First-principles data

When the (11-20) rhombohedral ordered AlAs0.5Sb0.5 surface in R3m, rhombohedral (6.2 Å film) is calculated with DFT-LDA, the mean distance to the nearest neighbour is 2.481 Å, the distance between the film's outermost nuclei is 4.852 Å and the shortest distance between two atoms is 2.410 Å.
We ran DFT (PBEsol) on the (11-20) rhombohedral Cu4Al3 surface in R-3m, rhombohedral (4.0 Å film) and found that its mean distance to the nearest neighbour is 2.486 Å, its distance between the film's outermost nuclei is 2.974 Å and its shortest distance between two atoms is 2.323 Å.
When the (001) fcc lead surface (7.4 Å film) is calculated with DFT (PBEsol), the mean distance to the nearest neighbour is 3.453 Å, the distance between the film's outermost nuclei is 4.833 Å and the shortest distance between two atoms is 3.453 Å.
We ran PBE+D3(BJ) on an atomically thin sheet of trigonal ZrAsBr in P3m1, trigonal (2 layers) and found that its mean distance to the nearest neighbour is 2.687 Å, its height between the outermost atoms is 9.528 Å and its mean spacing of the layers is 6.243 Å.
We ran DFT (PBE) on the (11-20) theta-tantalum nitride surface (7.4 Å film) and found that its mean distance to the nearest neighbour is 2.150 Å, its distance between the film's outermost nuclei is 5.716 Å and its shortest distance between two atoms is 2.062 Å.
When the (001) CrB-type calcium monosilicide surface (3.9 Å film) is calculated with DFT (PBEsol), the mean distance to the nearest neighbour is 2.656 Å, the distance between the film's outermost nuclei is 2.094 Å and the shortest distance between two atoms is 2.316 Å.
When the (001) surface of Ba2SnO4 in I4/mmm (6.7 Å film) is calculated with DFT (PBE), the mean distance to the nearest neighbour is 2.313 Å, the distance between the film's outermost nuclei is 4.145 Å and the shortest distance between two atoms is 2.072 Å.
When the (11-20) hexagonal CoFe surface in P-6m2, hexagonal (7.4 Å film) is calculated with DFT (PBE) (remark: doubtful), the mean distance to the nearest neighbour is 2.340 Å, the distance between the film's outermost nuclei is 5.964 Å and the shortest distance between two atoms is 2.310 Å.
We ran DFT (PBE) on the (010) surface of YHfCoNi in Pmc21 (15.4 Å film) and found that its mean distance to the nearest neighbour is 2.571 Å, its distance between the film's outermost nuclei is 14.43 Å and its shortest distance between two atoms is 2.402 Å.
When the (11-20) wurtzite aluminum nitride surface in P63mc, hexagonal (7.8 Å film) is calculated with DFT (PBE), the mean distance to the nearest neighbour is 1.848 Å, the distance between the film's outermost nuclei is 6.239 Å and the shortest distance between two atoms is 1.796 Å.
When the (100) orthorhombic TaNbAsP surface in Imm2, orthorhombic (11.8 Å film) is calculated with DFT (PBEsol), the mean distance to the nearest neighbour is 2.493 Å, the distance between the film's outermost nuclei is 10.38 Å and the shortest distance between two atoms is 2.354 Å.
When the (111) fcc cobalt surface (22.0 Å film) is calculated with DFT (PBEsol), the mean distance to the nearest neighbour is 2.426 Å, the distance between the film's outermost nuclei is 19.92 Å and the shortest distance between two atoms is 2.398 Å.
When the (11-20) trigonal ordered In0.5Al0.5As surface in P3m1, trigonal (10.4 Å film) is calculated with r2SCAN meta-GGA, the mean distance to the nearest neighbour is 2.488 Å, the distance between the film's outermost nuclei is 8.997 Å and the shortest distance between two atoms is 2.412 Å.
When a slab cut parallel to the (10-10) plane of Mg2PtSi (about 7 Å thick (on the ordered crystal's own axes), with In for the outermost Mg) is calculated with DFT (PBEsol), the mean distance to the nearest neighbour is 2.556 Å, the height between the outermost atoms is 6.931 Å and the distance from a replaced site to the nearest atom of the rest of the film is 2.806 Å.
When the (11-20) NiAs-type titanium arsenide surface (9.0 Å film) is calculated with DFT (PBEsol), the mean distance to the nearest neighbour is 2.511 Å, the distance between the film's outermost nuclei is 7.468 Å and the shortest distance between two atoms is 2.463 Å.
We ran DFT (PBE) on the (100) tetragonal rutile vanadium dioxide surface (11.5 Å film) and found that its mean distance to the nearest neighbour is 1.856 Å, its distance between the film's outermost nuclei is 11.13 Å and its shortest distance between two atoms is 1.750 Å.
When an atomically thin sheet of orthorhombic germanium selenide (1 layer) is calculated with rev-vdW-DF2, the mean distance to the nearest neighbour is 2.539 Å, the height between the outermost atoms is 2.604 Å, the lattice constant a is 3.958 Å and the lattice constant b is 4.229 Å.
We ran DFT (PBEsol) on the (001) surface of TiO2-II in Pbcn (7.3 Å film) and found that its mean distance to the nearest neighbour is 1.847 Å, its distance between the film's outermost nuclei is 6.397 Å and its shortest distance between two atoms is 1.789 Å.
When the (010) orthorhombic InGaAlAs3 surface in Imm2, orthorhombic (10.3 Å film) is calculated with r2SCAN meta-GGA, the mean distance to the nearest neighbour is 2.479 Å, the distance between the film's outermost nuclei is 8.865 Å and the shortest distance between two atoms is 2.412 Å.
When the (11-20) trigonal MnFeTe2 surface in P-3m1, trigonal (8.3 Å film) is calculated with DFT (PBE), the mean distance to the nearest neighbour is 2.661 Å, the distance between the film's outermost nuclei is 7.118 Å and the shortest distance between two atoms is 2.648 Å.
We ran DFT-LDA on a (110) film of Mo (about 9 Å thick, with Ti for the outermost Mo) and found that its mean distance to the nearest neighbour is 2.593 Å, its height between the outermost atoms is 6.318 Å and its distance from a replaced site to the nearest atom of the rest of the film is 2.593 Å.
When the (010) orthorhombic PtNiGe2 surface in Pmn21, orthorhombic (11.2 Å film) is calculated with DFT (PBE), the mean distance to the nearest neighbour is 2.448 Å, the distance between the film's outermost nuclei is 10.33 Å and the shortest distance between two atoms is 2.437 Å.
We ran PBE+D3(BJ) on an atomically thin sheet of monoclinic HfTiS2Se2 in P2/m, monoclinic (1 layer) and found that its mean distance to the nearest neighbour is 2.504 Å, its height between the outermost atoms is 3.277 Å, its lattice constant a is 3.547 Å and its lattice constant b is 6.161 Å.
We ran DFT (PBE) on the (100) orthorhombic ordered In0.2Al0.8Sb surface in Imm2, orthorhombic (6.7 Å film) and found that its mean distance to the nearest neighbour is 2.708 Å, its distance between the film's outermost nuclei is 5.227 Å and its shortest distance between two atoms is 2.675 Å.
When the (10-10) surface of Rb2SnF6 in P-3m1 (16.1 Å film) is calculated with DFT (PBE), the mean distance to the nearest neighbour is 2.215 Å, the distance between the film's outermost nuclei is 14.07 Å and the shortest distance between two atoms is 1.982 Å.
We ran DFT (PBEsol) on the (100) surface of Fe3Co2Ni in Cmmm (3.8 Å film) and found that its mean distance to the nearest neighbour is 2.383 Å, its distance between the film's outermost nuclei is 2.022 Å and its shortest distance between two atoms is 2.375 Å.
We ran r2SCAN meta-GGA on the (11-20) surface of Na2PdC2 in P-3m1 (4.5 Å film) and found that its mean distance to the nearest neighbour is 1.871 Å, its distance between the film's outermost nuclei is 2.339 Å and its shortest distance between two atoms is 1.262 Å.
We ran rev-vdW-DF2 on an atomically thin sheet of rhombohedral GeSb2Se4 in R3m, rhombohedral (2 layers) and found that its mean distance to the nearest neighbour is 2.780 Å and its height between the outermost atoms is 23.66 Å.
We ran DFT (PBEsol) on the (10-10) surface of merenskyite (palladium ditelluride) (14.0 Å film) and found that its mean distance to the nearest neighbour is 2.649 Å, its distance between the film's outermost nuclei is 12.60 Å and its shortest distance between two atoms is 2.637 Å.
We ran DFT (PBEsol) on the (110) tetragonal ordered In0.5Ga0.5Se surface in P4/mmm, tetragonal (5.7 Å film) and found that its mean distance to the nearest neighbour is 2.707 Å, its distance between the film's outermost nuclei is 3.124 Å and its shortest distance between two atoms is 2.625 Å.
When the (100) rutile hafnium oxide surface (12.1 Å film) is calculated with DFT (PBE), the mean distance to the nearest neighbour is 2.037 Å, the distance between the film's outermost nuclei is 11.73 Å and the shortest distance between two atoms is 1.990 Å.
When the (010) orthorhombic MoPAs surface in Cmc21, orthorhombic (11.6 Å film) is calculated with DFT (PBE), the mean distance to the nearest neighbour is 2.391 Å, the distance between the film's outermost nuclei is 10.57 Å and the shortest distance between two atoms is 2.304 Å.